zinc blende CSi, Hf_{C}, 1E20 defects/cm3 of charge +2, Hf shifted off its lattice site (interstitial-like, adjacent vacancy), no phonon scattering by carriers, single-mode RTA, 300 K / PBEsol (partly with r²SCAN force constants) + T-matrix and Boltzmann transport (remark: the same calculation in r2SCAN missed its lab check on dopants that give free carriers; the defect's scattering is probably a little low; may not be converged in the phonon mesh; from a small supercell, whose images affect the defect strongly) / frequency below which phonons contribute 50% of κL 1.8 THz / mean free path below which phonons carry 50% of the heat 1400 nm
2H-AlN, Ti_{Al}, neutral charge state, 1 unpaired electron, defect concentration 1 × 10²⁰ cm⁻³, T = 300 K, RTA / r²SCAN + T-matrix and Boltzmann transport (remark: this method missed its lab check; leaves out scattering by the defect's spin or reorientation) / frequency below which phonons contribute 50% of κL 3.7 THz / mean free path below which phonons carry 50% of the heat 160 nm
zinc blende AsIn, Li_{In}, -2 charge state, 1 × 10²⁰ defects per cm³, at 300 K within the relaxation time approximation, excluding scattering by free carriers / PBEsol (partly with r²SCAN force constants) + T-matrix and Boltzmann transport (remark: the same calculation in r2SCAN missed its lab check on dopants that give free carriers; the defect's scattering is probably a little low; the change in the bonds probably reaches beyond the atoms calculated; the host's gap nearly or wholly closes in this functional) / frequency below which phonons contribute 50% of κL 0.74 THz / mean free path below which phonons carry 50% of the heat 360 nm
β-N4Si3, Ti_{Si}, neutral defects, 1 × 10²⁰ cm⁻³, 300 K, RTA / PBEsol (partly with r²SCAN force constants) + T-matrix and Boltzmann transport (remark: the same calculation in r2SCAN missed its lab check; this method makes the pure crystal's conductivity far too high) / frequency below which phonons contribute 50% of κL 3.4 THz / mean free path below which phonons carry 50% of the heat 260 nm
rhombohedral GaInO4Zn [R3m, No. 160], As_{In}, ordered cell, defect charge +2, defect density 1e20 cm⁻³, relaxation time approximation at 300 K, scattering by free carriers not included / HSE06 (partly with r²SCAN force constants) + T-matrix and Boltzmann transport (remark: the same calculation in r2SCAN missed its lab check on dopants that give free carriers; the defect's scattering is probably a little low; the real, disordered material conducts heat much less well) / frequency below which phonons contribute 50% of κL 1.6 THz / mean free path below which phonons carry 50% of the heat 230 nm
cubic MgO [Fm-3m, No. 225], Ag_{Mg}, -1 charge state, 1 × 10²⁰ defects per cm³, at 300 K within the relaxation time approximation, excluding scattering by free carriers / HSE06 (partly with r²SCAN force constants) + T-matrix and Boltzmann transport (remark: the same calculation in r2SCAN missed its lab check on dopants that give free carriers; the defect's scattering is probably a little low) / frequency below which phonons contribute 50% of κL 6.6 THz / mean free path below which phonons carry 50% of the heat 26 nm
α-Al2O3 [R-3c, No. 167], Co_{Al}, neutral defects, 1 × 10²⁰ cm⁻³, 300 K, RTA / HSE06 (partly with r²SCAN force constants) + T-matrix and Boltzmann transport (remark: the same calculation in r2SCAN missed its lab check) / frequency below which phonons contribute 50% of κL 4.7 THz / mean free path below which phonons carry 50% of the heat 50 nm
wurtzite GaN [P63mc, No. 186], Mo_{Ga}, +3 charge state, 1 × 10²⁰ defects per cm³, at 300 K within the relaxation time approximation, excluding scattering by free carriers / PBEsol (partly with r²SCAN force constants) + T-matrix and Boltzmann transport (remark: the same calculation in r2SCAN missed its lab check on dopants that give free carriers; the defect's scattering is probably a little low; from a small supercell, whose images affect the defect strongly) / frequency below which phonons contribute 50% of κL 2.0 THz / mean free path below which phonons carry 50% of the heat 920 nm
monoclinic Ga2O3, P_{O}, RTA solution at 300 K, 3-coordinated O site shared by two Ga tetrahedra, net charge -1, phosphorus shifted off the lattice site, N_defect = 1×10^20 cm^-3, phonon–carrier scattering omitted / HSE06 (partly with r²SCAN force constants) + T-matrix and Boltzmann transport (remark: the same calculation in r2SCAN missed its lab check on dopants that give free carriers; the defect's scattering is probably a little low) / frequency below which phonons contribute 50% of κL 2.0 THz / mean free path below which phonons carry 50% of the heat 70 nm
ZB AsGa, Li_{Ga}, -2 charge state, 1 × 10²⁰ defects per cm³, at 300 K within the relaxation time approximation, excluding scattering by free carriers / HSE06 (partly with r²SCAN force constants) + T-matrix and Boltzmann transport (remark: the same calculation in r2SCAN missed its lab check on dopants that give free carriers; the defect's scattering is probably a little low; the change in the bonds probably reaches beyond the atoms calculated; from a small supercell, whose images affect the defect strongly) / frequency below which phonons contribute 50% of κL 1.4 THz / mean free path below which phonons carry 50% of the heat 230 nm
monoclinic HfO2 [P21/c, No. 14], Y_{Hf}, -1 charge state, 1 × 10²⁰ defects per cm³, at 300 K within the relaxation time approximation, excluding scattering by free carriers / HSE06 (partly with r²SCAN force constants) + T-matrix and Boltzmann transport (remark: the same calculation in r2SCAN missed its lab check on dopants that give free carriers; the defect's scattering is probably a little low; the host's anharmonic force constants fit less well than usual) / frequency below which phonons contribute 50% of κL 2.2 THz / mean free path below which phonons carry 50% of the heat 43 nm
diamond (C), F_{C}, neutral charge state, 1 unpaired electron, defect concentration 1 × 10²⁰ cm⁻³, T = 300 K, RTA / r²SCAN + T-matrix and Boltzmann transport (remark: this method missed its lab check; leaves out scattering by the defect's spin or reorientation) / frequency below which phonons contribute 50% of κL 5.4 THz / mean free path below which phonons carry 50% of the heat 1800 nm
zinc blende InP, Cu_{In}, -2 charge state, 1 × 10²⁰ defects per cm³, at 300 K within the relaxation time approximation, excluding scattering by free carriers / PBEsol (partly with r²SCAN force constants) + T-matrix and Boltzmann transport (remark: the same calculation in r2SCAN missed its lab check on dopants that give free carriers; the defect's scattering is probably a little low; the change in the bonds probably reaches beyond the atoms calculated) / frequency below which phonons contribute 50% of κL 1.3 THz / mean free path below which phonons carry 50% of the heat 550 nm
zinc blende AlAs, O_{As}, 1E20 defects/cm3 of charge -1, O relaxes away from the ideal site, no phonon scattering by carriers, single-mode RTA, 300 K / HSE06 (partly with r²SCAN force constants) + T-matrix and Boltzmann transport (remark: the same calculation in r2SCAN missed its lab check on dopants that give free carriers; the defect's scattering is probably a little low) / frequency below which phonons contribute 50% of κL 1.5 THz / mean free path below which phonons carry 50% of the heat 280 nm
zinc blende Ge0.5Si0.5 [F-43m, No. 216], Na_{i}, ordered cell, defect charge +1, defect density 1e20 cm⁻³, relaxation time approximation at 300 K, scattering by free carriers not included / HSE06 (partly with r²SCAN force constants) + T-matrix and Boltzmann transport (remark: the same calculation in r2SCAN missed its lab check on dopants that give free carriers; the real, disordered material conducts heat much less well) / frequency below which phonons contribute 50% of κL 1.8 THz / mean free path below which phonons carry 50% of the heat 1100 nm
bixbyite In2O3 [Ia-3], Ga on In's site, S6-symmetric In site, neutral, 1e20 defects/cm³, 300 K, relaxation-time approximation / r²SCAN + T-matrix and Boltzmann transport (remark: this method missed its lab check) / frequency below which phonons contribute 50% of κL 1.5 THz / mean free path below which phonons carry 50% of the heat 120 nm
zinc blende BP, As_{B}, +2 charge state, 1 × 10²⁰ defects per cm³, at 300 K within the relaxation time approximation, excluding scattering by free carriers / HSE06 (partly with r²SCAN force constants) + T-matrix and Boltzmann transport (remark: the same calculation in r2SCAN missed its lab check on dopants that give free carriers; from a small supercell, whose images affect the defect strongly) / frequency below which phonons contribute 50% of κL 3.4 THz / mean free path below which phonons carry 50% of the heat 400 nm
diamond-cubic Ge [Fd-3m, No. 227], Au_{Ge}, -1 charge state, 1 × 10²⁰ defects per cm³, at 300 K within the relaxation time approximation, excluding scattering by free carriers / HSE06 (partly with r²SCAN force constants) + T-matrix and Boltzmann transport (remark: the same calculation in r2SCAN missed its lab check on dopants that give free carriers; rough, as its electronic state depends on the k-points; the force constants are rough) / frequency below which phonons contribute 50% of κL 0.96 THz / mean free path below which phonons carry 50% of the heat 240 nm
zinc blende AsB, O_{As}, charge state -1, 2 unpaired electrons, off-center O, free-carrier scattering neglected, defect concentration 1 × 10²⁰ cm⁻³, 300 K, RTA / HSE06 (partly with r²SCAN force constants) + T-matrix and Boltzmann transport (remark: the same calculation in r2SCAN missed its lab check on dopants that give free carriers; leaves out scattering by the defect's spin or reorientation; from a small supercell, whose images affect the defect strongly) / frequency below which phonons contribute 50% of κL 2.1 THz / mean free path below which phonons carry 50% of the heat 550 nm
rutile SnO2 [P42/mnm], Sb on Sn's site, charge +1, no free-carrier scattering, 1e20 defects/cm³, 300 K, relaxation-time approximation / r²SCAN + T-matrix and Boltzmann transport (remark: this method missed its lab check on dopants that give free carriers; the defect's scattering is probably a little low) / frequency below which phonons contribute 50% of κL 3.0 THz / mean free path below which phonons carry 50% of the heat 80 nm
zinc blende GaSb [F-43m, No. 216], C_{Sb}, -1 charge state, 1 × 10²⁰ defects per cm³, at 300 K within the relaxation time approximation, excluding scattering by free carriers / r²SCAN + T-matrix and Boltzmann transport (remark: this method missed its lab check on dopants that give free carriers; the defect's scattering is probably a little low) / frequency below which phonons contribute 50% of κL 1.0 THz / mean free path below which phonons carry 50% of the heat 540 nm
argutite (GeO2), F_{O}, +1 charge state, 1 × 10²⁰ defects per cm³, at 300 K within the relaxation time approximation, excluding scattering by free carriers / PBEsol (partly with r²SCAN force constants) + T-matrix and Boltzmann transport (remark: the same calculation in r2SCAN missed its lab check on dopants that give free carriers; the defect's scattering is probably a little low) / frequency below which phonons contribute 50% of κL 3.8 THz / mean free path below which phonons carry 50% of the heat 60 nm
wurtzite InN, Sn_{In}, +1 charge state, 1 × 10²⁰ defects per cm³, at 300 K within the relaxation time approximation, excluding scattering by free carriers / r²SCAN + T-matrix and Boltzmann transport (remark: this method missed its lab check on dopants that give free carriers; the defect's scattering is probably a little low) / frequency below which phonons contribute 50% of κL 2.2 THz / mean free path below which phonons carry 50% of the heat 220 nm
zinc blende GaP, Mg_{i}, +2 charge state, 1 × 10²⁰ defects per cm³, at 300 K within the relaxation time approximation, excluding scattering by free carriers / r²SCAN + T-matrix and Boltzmann transport (remark: this method missed its lab check on dopants that give free carriers; the defect's scattering is probably a little low) / frequency below which phonons contribute 50% of κL 1.7 THz / mean free path below which phonons carry 50% of the heat 720 nm